Relaxed structures from a DFT study of Al(C2H5)3 adsorbed on Al-terminated Al3Ti(110) precovered with 17.9 Ti per nm²

They can include metastable forms and reference structures, such as a clean host or a free molecule. Learned potentials proposed many of the starting structures, and made any amorphous part.

A slab (Al67C6H15Ti43), relaxed in rev-vdW-DF2 with the first 48 atoms held:
131
Lattice="10.842 0 0 -2.7105 12.9145 0 0 0 30" pbc="T T F"
Al 1.355 2.152 6
Al 4.066 2.152 6
Al 6.776 2.152 6
Al 9.487 2.152 6
Al -1.355 6.457 6
Al 1.355 6.457 6
Al 4.066 6.457 6
Al 6.776 6.457 6
Al -1.355 10.762 6
Al 1.355 10.762 6
Al 4.066 10.762 6
Al 6.776 10.762 6
Al 0 0 7.355
Ti 2.711 0 7.355
Al 5.421 0 7.355
Ti 8.132 0 7.355
Ti 0 4.305 7.355
Al 2.71 4.305 7.355
Ti 5.421 4.305 7.355
Al 8.132 4.305 7.355
Al 0 8.61 7.355
Ti 2.711 8.61 7.355
Al 5.421 8.61 7.355
Ti 8.131 8.61 7.355
Al 1.355 2.152 8.71
Al 4.066 2.152 8.71
Al 6.776 2.152 8.71
Al 9.487 2.152 8.71
Al -1.355 6.457 8.71
Al 1.355 6.457 8.71
Al 4.066 6.457 8.71
Al 6.776 6.457 8.71
Al -1.355 10.762 8.71
Al 1.355 10.762 8.71
Al 4.066 10.762 8.71
Al 6.776 10.762 8.71
Ti 0 0 10.066
Al 2.711 0 10.066
Ti 5.421 0 10.066
Al 8.132 0 10.066
Al 0 4.305 10.066
Ti 2.71 4.305 10.066
Al 5.421 4.305 10.066
Ti 8.132 4.305 10.066
Ti 0 8.61 10.066
Al 2.711 8.61 10.066
Ti 5.421 8.61 10.066
Al 8.131 8.61 10.066
Al 4.068 2.148 11.431
Al 1.357 2.151 11.425
Al 6.789 2.156 11.402
Al 9.496 2.159 11.41
Al 1.343 6.45 11.414
Al 4.056 6.457 11.384
Al 6.779 6.462 11.412
Al -1.357 10.757 11.409
Al 1.367 10.757 11.431
Al 6.763 10.764 11.443
Al 9.483 6.454 11.469
Al 4.065 10.77 11.502
Ti 2.733 0.006 12.725
Al 2.704 4.293 12.742
Ti 5.415 4.307 12.701
Ti 2.694 8.586 12.726
Al -2.7 12.911 12.744
Al 5.445 0.015 12.824
Ti 8.148 0.025 12.752
Ti 0.001 4.296 12.8
Al 8.142 4.321 12.767
Al -0.01 8.591 12.761
Al 5.397 8.623 12.783
Ti 8.121 8.61 12.792
Al 6.753 2.245 14.116
Al 9.547 2.165 14.136
Al 1.282 6.425 14.145
Al 4.088 6.398 14.069
Al 6.843 6.426 14.12
Al 1.465 10.745 14.142
Al -1.367 10.758 14.132
Al 1.379 2.133 14.197
Al 4.036 2.256 14.234
Al 6.683 10.759 14.176
Al 9.475 6.453 14.38
Al 4.073 10.766 15.216
Ti 0.043 12.773 15.446
Ti 8.073 0.343 15.54
Ti 8.266 4.149 15.525
Ti 2.637 4.424 15.459
Ti 5.472 4.431 15.491
Ti 2.75 8.297 15.483
Ti 5.538 8.383 15.515
Ti -0.024 8.707 15.488
Ti 8.125 12.873 15.48
Ti 5.329 0.226 15.63
Ti 8.14 8.84 15.7
Ti 0.097 4.112 15.784
Ti 1.532 1.755 16.944
Ti 9.616 1.981 16.949
Ti 6.637 2.318 16.91
Ti 4.064 6.301 16.878
Ti 7.094 6.305 16.869
Ti 1.688 10.535 16.88
Ti 6.471 10.835 16.904
Ti -1.247 10.943 16.921
Ti 1.224 6.778 16.955
Ti 3.938 2.638 17.078
Ti -1.28 6.427 17.15
Ti 4.133 9.339 17.546
Ti 3.936 12.176 17.702
Al 4.053 0.033 18.063
H 0.182 10.326 18.382
H 3.945 3.805 18.743
H 7.579 0.958 18.861
C 0.271 11.334 18.932
H -0.772 11.76 18.905
H 1.78 1.845 19.026
C 2.908 1.78 19.024
H 6.33 2.084 19.488
C 3.488 3.112 19.522
C 3.003 12.903 19.607
C 6.778 1.082 19.655
H 3.045 1.041 19.837
H 3.451 11.91 19.879
H 2.715 3.758 19.966
H 4.29 2.953 20.258
H 4.968 0.149 20.399
C 0.54 10.896 20.381
H 1.554 10.48 20.477
H 7.353 1.125 20.595
H -0.171 10.124 20.72
H 0.459 11.745 21.079

A slab (Al67C6H15Ti43), relaxed in rev-vdW-DF2 with the first 48 atoms held:
131
Lattice="10.842 0 0 -2.7105 12.9145 0 0 0 30" pbc="T T F"
Al 1.355 2.152 6
Al 4.066 2.152 6
Al 6.776 2.152 6
Al 9.487 2.152 6
Al -1.355 6.457 6
Al 1.355 6.457 6
Al 4.066 6.457 6
Al 6.776 6.457 6
Al -1.355 10.762 6
Al 1.355 10.762 6
Al 4.066 10.762 6
Al 6.776 10.762 6
Al 0 0 7.355
Ti 2.711 0 7.355
Al 5.421 0 7.355
Ti 8.132 0 7.355
Ti 0 4.305 7.355
Al 2.71 4.305 7.355
Ti 5.421 4.305 7.355
Al 8.132 4.305 7.355
Al 0 8.61 7.355
Ti 2.711 8.61 7.355
Al 5.421 8.61 7.355
Ti 8.131 8.61 7.355
Al 1.355 2.152 8.71
Al 4.066 2.152 8.71
Al 6.776 2.152 8.71
Al 9.487 2.152 8.71
Al -1.355 6.457 8.71
Al 1.355 6.457 8.71
Al 4.066 6.457 8.71
Al 6.776 6.457 8.71
Al -1.355 10.762 8.71
Al 1.355 10.762 8.71
Al 4.066 10.762 8.71
Al 6.776 10.762 8.71
Ti 0 0 10.066
Al 2.711 0 10.066
Ti 5.421 0 10.066
Al 8.132 0 10.066
Al 0 4.305 10.066
Ti 2.71 4.305 10.066
Al 5.421 4.305 10.066
Ti 8.132 4.305 10.066
Ti 0 8.61 10.066
Al 2.711 8.61 10.066
Ti 5.421 8.61 10.066
Al 8.131 8.61 10.066
Al 4.067 2.146 11.414
Al 1.355 2.151 11.436
Al 6.787 2.15 11.401
Al 9.494 2.154 11.412
Al 1.347 6.458 11.405
Al 4.057 6.457 11.384
Al 6.779 6.46 11.422
Al -1.357 10.764 11.423
Al 1.369 10.763 11.444
Al 6.768 10.764 11.441
Al -1.356 6.455 11.451
Al 4.069 10.767 11.494
Ti 2.726 0.015 12.738
Al 2.703 4.301 12.737
Ti 5.424 4.302 12.704
Al 0.008 0.002 12.766
Ti 8.145 0.019 12.757
Ti 0.005 4.299 12.768
Al 8.139 4.322 12.76
Al -0.003 8.619 12.767
Ti 2.703 8.597 12.751
Al 5.406 8.601 12.761
Ti 8.129 8.6 12.779
Al 2.734 12.904 12.815
Al 4.021 2.22 14.145
Al 6.745 2.221 14.122
Al 9.522 2.179 14.136
Al 1.284 6.429 14.119
Al 4.089 6.38 14.071
Al 6.837 6.408 14.177
Al 6.687 10.736 14.166
Al -1.361 10.768 14.169
Al 1.409 10.771 14.187
Al 1.353 2.156 14.256
Al 9.476 6.452 14.289
Al 4.048 10.731 15.135
Ti 8.154 4.185 15.518
Ti 5.404 4.32 15.494
Ti 2.625 4.467 15.463
Ti 2.72 8.249 15.512
Ti 5.478 8.378 15.472
Ti -0.005 8.668 15.499
Ti 0.009 12.896 15.516
Ti 8.087 12.855 15.531
Ti 5.326 0.225 15.608
Ti 8.073 0.33 15.558
Ti 0.014 4.309 15.696
Ti 8.152 8.757 15.65
Ti 9.582 2.088 16.908
Ti 3.822 2.463 16.912
Ti 4.093 6.212 16.917
Ti 1.215 6.666 16.95
Ti 1.706 10.582 16.929
Ti 6.455 10.687 16.891
Ti -1.212 10.877 16.931
Ti 1.31 1.796 17.011
Ti 6.63 2.276 16.957
Ti 9.381 6.115 17.045
Ti 6.884 6.61 16.968
Ti 4.119 9.262 17.542
Ti 4.027 11.99 17.597
Al 4.274 0.078 18.178
H 0.335 10.343 18.453
H 1.337 0.775 18.922
H 7.593 1.669 18.952
H 3.602 2.825 19.011
C 0.459 11.361 18.976
H -0.583 11.782 18.957
H 1.287 2.579 19.148
C 3.341 1.743 19.188
H 5.946 2.372 19.24
C 1.827 1.645 19.442
C 6.085 0.181 19.524
C 6.672 1.598 19.585
H 4.203 12.35 19.695
H 3.878 1.565 20.138
H 5.458 0.001 20.415
C 0.776 10.971 20.431
H 1.561 1.488 20.498
H 1.801 10.579 20.508
H 6.997 1.931 20.585
H 0.09 10.197 20.815
H 0.696 11.843 21.1

A slab (Al67C6H15Ti43), relaxed in rev-vdW-DF2 with the first 48 atoms held:
131
Lattice="10.842 0 0 -2.7105 12.9145 0 0 0 30" pbc="T T F"
Al 1.355 2.152 6
Al 4.066 2.152 6
Al 6.776 2.152 6
Al 9.487 2.152 6
Al -1.355 6.457 6
Al 1.355 6.457 6
Al 4.066 6.457 6
Al 6.776 6.457 6
Al -1.355 10.762 6
Al 1.355 10.762 6
Al 4.066 10.762 6
Al 6.776 10.762 6
Al 0 0 7.355
Ti 2.711 0 7.355
Al 5.421 0 7.355
Ti 8.132 0 7.355
Ti 0 4.305 7.355
Al 2.71 4.305 7.355
Ti 5.421 4.305 7.355
Al 8.132 4.305 7.355
Al 0 8.61 7.355
Ti 2.711 8.61 7.355
Al 5.421 8.61 7.355
Ti 8.131 8.61 7.355
Al 1.355 2.152 8.71
Al 4.066 2.152 8.71
Al 6.776 2.152 8.71
Al 9.487 2.152 8.71
Al -1.355 6.457 8.71
Al 1.355 6.457 8.71
Al 4.066 6.457 8.71
Al 6.776 6.457 8.71
Al -1.355 10.762 8.71
Al 1.355 10.762 8.71
Al 4.066 10.762 8.71
Al 6.776 10.762 8.71
Ti 0 0 10.066
Al 2.711 0 10.066
Ti 5.421 0 10.066
Al 8.132 0 10.066
Al 0 4.305 10.066
Ti 2.71 4.305 10.066
Al 5.421 4.305 10.066
Ti 8.132 4.305 10.066
Ti 0 8.61 10.066
Al 2.711 8.61 10.066
Ti 5.421 8.61 10.066
Al 8.131 8.61 10.066
Al 4.067 2.147 11.419
Al 1.355 2.15 11.437
Al 6.788 2.153 11.401
Al 9.497 2.156 11.413
Al 1.345 6.453 11.413
Al 4.055 6.455 11.383
Al 6.779 6.46 11.414
Al -1.356 10.763 11.418
Al 1.367 10.763 11.439
Al 6.766 10.764 11.44
Al 9.486 6.457 11.455
Al 4.066 10.767 11.498
Ti 2.729 0.011 12.741
Ti 8.146 0.019 12.749
Al 2.702 4.293 12.738
Ti 5.421 4.304 12.693
Ti 2.696 8.593 12.738
Al 0.01 0.004 12.761
Al 5.447 0.005 12.815
Ti 0.003 4.305 12.805
Al 8.143 4.318 12.764
Al -0.008 8.602 12.753
Al 5.397 8.609 12.786
Ti 8.12 8.606 12.762
Al 6.759 2.239 14.122
Al 9.539 2.176 14.139
Al 4.083 6.371 14.065
Al 6.844 6.415 14.144
Al 4.031 2.237 14.17
Al 1.28 6.434 14.155
Al 6.696 10.745 14.165
Al -1.354 10.764 14.158
Al 1.445 10.778 14.172
Al 1.362 2.153 14.251
Al 9.477 6.467 14.311
Al 4.08 10.744 15.14
Ti 8.082 0.325 15.535
Ti 8.236 4.175 15.519
Ti 2.588 4.429 15.459
Ti 5.449 4.384 15.482
Ti 2.781 8.27 15.485
Ti 5.49 8.33 15.516
Ti 0.04 8.68 15.486
Ti 8.127 12.846 15.519
Ti 0.042 12.86 15.52
Ti 5.341 0.228 15.613
Ti 8.133 8.735 15.627
Ti 0.034 4.231 15.803
Ti 9.584 1.983 16.917
Ti 6.634 2.325 16.934
Ti 3.886 2.523 16.936
Ti 4.062 6.23 16.905
Ti 6.97 6.334 16.899
Ti 1.725 10.595 16.931
Ti -1.196 10.82 16.927
Ti 6.474 10.79 16.893
Ti 1.359 1.789 17.002
Ti 1.299 6.812 17.001
Ti -1.254 6.877 17.051
Ti 4.141 9.315 17.529
Ti 4.046 12.025 17.592
Al 4.291 0.102 18.184
H 0.365 10.367 18.464
H 1.351 0.78 18.929
H 7.594 1.693 18.947
H 3.595 2.861 19.027
C 0.478 11.387 18.985
H -0.565 11.799 18.96
H 1.281 2.586 19.124
C 3.344 1.774 19.185
H 5.954 2.398 19.248
C 1.829 1.663 19.437
C 6.087 0.207 19.532
C 6.68 1.621 19.589
H 4.203 12.372 19.695
H 3.879 1.583 20.134
H 5.467 0.028 20.427
C 0.796 10.994 20.439
H 1.562 1.523 20.495
H 1.825 10.611 20.517
H 7.015 1.951 20.587
H 0.118 10.213 20.821
H 0.708 11.864 21.111

A slab (Al67C6H15Ti43), relaxed in rev-vdW-DF2 with the first 48 atoms held:
131
Lattice="10.842 0 0 -2.7105 12.9145 0 0 0 30" pbc="T T F"
Al 1.355 2.152 6
Al 4.066 2.152 6
Al 6.776 2.152 6
Al 9.487 2.152 6
Al -1.355 6.457 6
Al 1.355 6.457 6
Al 4.066 6.457 6
Al 6.776 6.457 6
Al -1.355 10.762 6
Al 1.355 10.762 6
Al 4.066 10.762 6
Al 6.776 10.762 6
Al 0 0 7.355
Ti 2.711 0 7.355
Al 5.421 0 7.355
Ti 8.132 0 7.355
Ti 0 4.305 7.355
Al 2.71 4.305 7.355
Ti 5.421 4.305 7.355
Al 8.132 4.305 7.355
Al 0 8.61 7.355
Ti 2.711 8.61 7.355
Al 5.421 8.61 7.355
Ti 8.131 8.61 7.355
Al 1.355 2.152 8.71
Al 4.066 2.152 8.71
Al 6.776 2.152 8.71
Al 9.487 2.152 8.71
Al -1.355 6.457 8.71
Al 1.355 6.457 8.71
Al 4.066 6.457 8.71
Al 6.776 6.457 8.71
Al -1.355 10.762 8.71
Al 1.355 10.762 8.71
Al 4.066 10.762 8.71
Al 6.776 10.762 8.71
Ti 0 0 10.066
Al 2.711 0 10.066
Ti 5.421 0 10.066
Al 8.132 0 10.066
Al 0 4.305 10.066
Ti 2.71 4.305 10.066
Al 5.421 4.305 10.066
Ti 8.132 4.305 10.066
Ti 0 8.61 10.066
Al 2.711 8.61 10.066
Ti 5.421 8.61 10.066
Al 8.131 8.61 10.066
Al 4.065 2.144 11.436
Al 9.494 2.148 11.422
Al 6.784 2.152 11.396
Al 1.345 6.458 11.392
Al 4.06 6.465 11.37
Al 6.782 6.467 11.412
Al -1.361 10.768 11.435
Al 1.355 10.76 11.44
Al 6.769 10.766 11.447
Al 1.355 2.139 11.456
Al -1.353 6.456 11.46
Al 4.068 10.763 11.477
Al 2.705 4.291 12.724
Ti 5.417 4.316 12.682
Al 8.138 4.313 12.747
Ti 2.702 8.608 12.738
Ti 2.72 0.012 12.783
Ti 8.13 0.01 12.774
Ti 0.006 4.282 12.772
Al -0.007 8.633 12.75
Al 5.411 8.636 12.769
Ti 8.134 8.6 12.809
Al -2.71 12.908 12.786
Al 2.718 12.892 12.765
Al 4.08 6.436 14.03
Al 6.721 2.212 14.095
Al 6.837 6.421 14.137
Al 1.255 6.456 14.075
Al 9.521 2.147 14.163
Al 4.036 2.236 14.247
Al 6.72 10.738 14.177
Al -1.371 10.777 14.207
Al 1.399 10.761 14.198
Al 1.386 2.124 14.338
Al 9.461 6.425 14.319
Al 4.07 10.702 15.047
Ti 5.359 0.13 15.447
Ti 5.377 4.44 15.426
Ti 2.608 4.547 15.393
Ti 8.124 4.167 15.493
Ti 2.693 8.282 15.487
Ti 5.525 8.371 15.482
Ti -0.069 8.64 15.454
Ti 8.014 0.343 15.615
Ti 8.076 12.844 15.556
Ti 0.011 4.223 15.659
Ti 0.014 12.846 15.672
Ti 8.118 8.785 15.75
Ti 6.407 2.282 16.876
Ti 4.063 6.302 16.861
Ti 6.91 6.251 16.917
Ti 1.175 6.59 16.867
Ti 6.418 10.864 16.903
Ti 9.475 2.149 16.974
Ti 3.653 2.804 17.009
Ti 1.524 10.449 16.978
Ti -1.186 10.839 17.044
Ti 9.4 5.995 17.058
Ti 1.316 1.847 17.182
Ti 4.196 9.282 17.5
Ti 3.88 11.901 17.531
Al 4.238 0.33 17.871
C 0.128 10.179 18.787
C 2.279 2.898 18.919
H 0.086 9.085 18.896
H -1.968 11.041 18.922
H 1.78 3.876 18.954
H 0.805 1.185 19.078
H 1.103 10.509 19.217
H 3.302 3.021 19.335
C -1.016 10.844 19.536
H 6.772 1.562 19.569
H 3.357 11.974 19.615
C 2.612 12.823 19.608
C 1.499 1.852 19.704
H -0.744 11.835 19.923
H 2.158 1.129 20.206
C 5.985 1.149 20.231
H 1.854 12.417 20.306
H 5.254 1.954 20.401
H 0.808 2.282 20.445
H -1.416 10.232 20.358
H 6.476 0.928 21.194

A slab (Al67C6H15Ti43), relaxed in rev-vdW-DF2 with the first 48 atoms held:
131
Lattice="10.842 0 0 -2.7105 12.9145 0 0 0 30" pbc="T T F"
Al 1.355 2.152 6
Al 4.066 2.152 6
Al 6.776 2.152 6
Al 9.487 2.152 6
Al -1.355 6.457 6
Al 1.355 6.457 6
Al 4.066 6.457 6
Al 6.776 6.457 6
Al -1.355 10.762 6
Al 1.355 10.762 6
Al 4.066 10.762 6
Al 6.776 10.762 6
Al 0 0 7.355
Ti 2.711 0 7.355
Al 5.421 0 7.355
Ti 8.132 0 7.355
Ti 0 4.305 7.355
Al 2.71 4.305 7.355
Ti 5.421 4.305 7.355
Al 8.132 4.305 7.355
Al 0 8.61 7.355
Ti 2.711 8.61 7.355
Al 5.421 8.61 7.355
Ti 8.131 8.61 7.355
Al 1.355 2.152 8.71
Al 4.066 2.152 8.71
Al 6.776 2.152 8.71
Al 9.487 2.152 8.71
Al -1.355 6.457 8.71
Al 1.355 6.457 8.71
Al 4.066 6.457 8.71
Al 6.776 6.457 8.71
Al -1.355 10.762 8.71
Al 1.355 10.762 8.71
Al 4.066 10.762 8.71
Al 6.776 10.762 8.71
Ti 0 0 10.066
Al 2.711 0 10.066
Ti 5.421 0 10.066
Al 8.132 0 10.066
Al 0 4.305 10.066
Ti 2.71 4.305 10.066
Al 5.421 4.305 10.066
Ti 8.132 4.305 10.066
Ti 0 8.61 10.066
Al 2.711 8.61 10.066
Ti 5.421 8.61 10.066
Al 8.131 8.61 10.066
Al 1.355 2.15 11.434
Al 4.068 2.148 11.434
Al 6.79 2.155 11.404
Al 9.496 2.158 11.42
Al 1.344 6.448 11.414
Al 4.055 6.454 11.377
Al 6.778 6.462 11.415
Al -1.359 10.762 11.411
Al 1.366 10.762 11.428
Al 6.763 10.768 11.446
Al 9.484 6.455 11.454
Al 4.063 10.772 11.504
Ti 2.735 0.007 12.739
Al 2.702 4.285 12.742
Ti 5.418 4.309 12.695
Al -0.01 8.593 12.746
Ti 2.692 8.586 12.718
Al 0.009 0.005 12.758
Al 5.447 0.02 12.817
Ti 8.147 0.023 12.764
Ti 0.001 4.304 12.812
Al 8.142 4.317 12.769
Al 5.394 8.62 12.783
Ti 8.117 8.605 12.762
Al 6.752 2.247 14.12
Al 4.077 6.384 14.05
Al 6.851 6.423 14.142
Al -1.374 10.747 14.135
Al 1.478 10.762 14.138
Al 1.364 2.144 14.225
Al 9.54 2.181 14.161
Al 4.026 2.252 14.239
Al 1.279 6.434 14.162
Al 6.696 10.747 14.184
Al 9.484 6.46 14.311
Al 4.097 10.771 15.201
Ti 8.244 4.179 15.523
Ti 2.595 4.42 15.454
Ti 5.45 4.427 15.478
Ti 2.78 8.308 15.451
Ti 5.493 8.34 15.51
Ti 0.029 8.707 15.476
Ti 0.029 12.748 15.479
Ti 8.123 12.875 15.506
Ti 5.327 0.216 15.615
Ti 8.075 0.353 15.57
Ti 8.121 8.703 15.633
Ti 0.065 4.169 15.831
Ti 6.602 2.342 16.9
Ti 4.044 6.282 16.87
Ti 6.97 6.329 16.905
Ti 1.708 10.585 16.884
Ti 6.466 10.807 16.912
Ti -1.282 10.857 16.906
Ti 1.512 1.761 16.971
Ti 9.59 1.986 16.98
Ti -1.234 6.885 17.044
Ti 1.311 6.863 16.99
Ti 3.901 2.657 17.079
Ti 4.135 9.29 17.54
Ti 3.999 12.103 17.674
Al 4.186 0.1 18.114
H 0.255 10.413 18.343
H 3.712 3.917 18.647
C 0.359 11.405 18.925
H -0.668 11.859 18.863
C 2.947 1.794 19.041
H 1.821 1.686 19.059
H 6.909 0.526 19.206
C 3.334 3.217 19.464
C 3.254 12.91 19.558
H 3.559 11.835 19.737
H 2.47 3.78 19.846
H 3.199 1.123 19.886
H 4.133 3.22 20.219
C 0.575 10.908 20.364
H 1.613 10.573 20.512
H -0.084 10.06 20.616
H 5.488 1.711 20.809
C 5.642 0.626 20.91
H 0.37 11.707 21.094
H 4.736 0.196 21.36
H 6.461 0.484 21.634
